Calculations on the gas-phase dissociation CoCp(C2Me2)(CO) → CoCp(C2Me2) + CO (C2Me2: 2-butyne) with PBE0-D3(BJ)//ωB97X-D3(BJ) (remark: not checked against measurements; the double hybrid and the other functionals disagree; a ground state's spin is unsure) yield a bond dissociation energy at 0 K of 0.80 eV. With ωB97M-V//ωB97X-D3(BJ), we obtain for the gas-phase dissociation CoCp(vtms) → Co(vtms) + Cp (vtms: vinyltrimethylsilane) (remark: not checked against measurements; a ground state's spin is unsure; spin-contaminated) a bond dissociation energy at 0 K of 4.06 eV. With B2GP-PLYP-D3(BJ)//ωB97X-D3(BJ), we obtain for the gas-phase dissociation Pt(CO)3(CNMe) → Pt(CO)2(CNMe) + CO (CNMe: methyl isocyanide) (remark: not checked against measurements) a bond dissociation energy at 0 K of 0.73 eV. Calculations on the gas-phase dissociation BMe3(PMe3) → BMe2(PMe3) + CH3 with CCSD(T)//ωB97X-D3(BJ) (remark: not checked against measurements) yield a bond dissociation energy at 0 K of 3.63 eV. With PBE0-D3(BJ)//ωB97X-D3(BJ), we obtain for PH2(NiPr2) → PH2 + NiPr2 (gas phase) (remark: not checked against measurements) a bond dissociation energy at 0 K of 2.62 eV. Calculations on the gas-phase dissociation Zr(OMe)4(OMe2) → Zr(OMe)3(OMe2) + OCH3 with ωB97M-V//ωB97X-D3(BJ) (remark: not checked against measurements) yield a bond dissociation energy at 0 K of 4.83 eV. With r²SCAN-D4//ωB97X-D3(BJ), we obtain for the gas-phase dissociation SiCl3(iPr-amd) → SiCl3 + iPr-amd (iPr-amd: N,N'-diisopropylacetamidinato) (remark: not checked against measurements) a bond dissociation energy at 0 K of 3.89 eV. Calculations on the gas-phase dissociation CoCp(CO)(CNMe) → CoCp(CO) + CNMe (CNMe: methyl isocyanide) with B2GP-PLYP-D3(BJ)//ωB97X-D3(BJ) (remark: not checked against measurements; the double hybrid and the other functionals disagree) yield a bond dissociation energy at 0 K of 2.49 eV. With CCSD(T)//ωB97X-D3(BJ), we obtain for the gas-phase dissociation c-C4H3F5 → C4H2F5 (SMILES FC1[CH]C(F)(F)C1(F)F) + H (parent molecule: 1,1,2,2,3-pentafluorocyclobutane) (remark: not checked against measurements) a bond dissociation energy at 0 K of 4.42 eV. Calculations on TaF4(NiPr2) → TaF4 + NiPr2 (gas phase) with B2GP-PLYP-D3(BJ)//ωB97X-D3(BJ) (remark: not checked against measurements) yield a bond dissociation energy at 0 K of 4.00 eV. With CCSD(T)//ωB97X-D3(BJ), we obtain for the gas-phase dissociation BMe2(OtBu) → BMe(OtBu) + CH3 (remark: not checked against measurements) a bond dissociation energy at 0 K of 4.23 eV. With ωB97M-V//ωB97X-D3(BJ), we obtain for the gas-phase dissociation W(CO)4(NCMe) → W(CO)3(NCMe) + CO (NCMe: acetonitrile) (remark: not checked against measurements) a bond dissociation energy at 0 K of 1.87 eV. Calculations on the gas-phase dissociation Fe(CO)4(NMe3) → Fe(CO)3(NMe3) + CO with r²SCAN-D4//ωB97X-D3(BJ) (remark: not checked against measurements; the double hybrid and the other functionals disagree) yield a bond dissociation energy at 0 K of 1.45 eV. Calculations on the gas-phase dissociation SbH(NEtMe)2 → SbH(NEtMe) + NEtMe with PBE0-D3(BJ)//ωB97X-D3(BJ) (remark: not checked against measurements) yield a bond dissociation energy at 0 K of 2.01 eV. With CCSD(T)//ωB97X-D3(BJ), we obtain for the gas-phase dissociation CuCl(thf) → Cu(thf) + Cl (thf: tetrahydrofuran) (remark: not checked against measurements) a bond dissociation energy at 0 K of 4.98 eV. Calculations on the gas-phase dissociation La(OH)(OiPr)2 → La(OiPr)2 + OH with B2GP-PLYP-D3(BJ)//ωB97X-D3(BJ) (remark: not checked against measurements) yield a bond dissociation energy at 0 K of 5.06 eV.